Calculated properties

Compound, Space group, Case, Theory, BSE refractive index at 589 nm
BaMg2O3, "Immm, no. 71", +1.6% biaxial strain parallel to (100), HSE06+BSE, 2.017